{"compound": "Q³ α-cristobalite SiO2(101) surface (4.9 SiOH nm⁻²)", "system": "loss peak (mostly the O-H stretch of OH bonded to Hf and Si) in the infrared difference spectrum (after less before, reacting groups only, field normal to the surface, 20 cm-1 line width) of the step O-Hf(OMe)3* + H2O → O-Hf(OH)(OMe)2* + MeOH (earlier: Hf(OMe)4 monomer binds at O-H and loses OMe as MeOH), 1.6 nm² cell", "method": "r2SCAN+rVV10", "remark": "not checked against measurements; the product may have lower forms", "loss of infrared intensity per cell, expressed as that of a single line of equal height [km/mol]": 11}